DFT results

Formula	Symmetry	System	Theory	Result
uranyl metaborate	-	isolated sheet	HISS	computed largest spacing between adjacent energy levels near the Fermi level 6.272 eV; computed ε(lowest unoccupied) − ε(highest occupied) 6.272 eV
Sc$_{4}$SbS$_{3}$	P6$_{3}$/mmc, No. 194	neutral antimony antisite on the scandium site (next to 3 S and 3 Sb), 48-atom cell	r2SCAN+D3(BJ)-ATM	DOS within ~0.4 eV of E$_{F}$ 0.444 states/eV per atom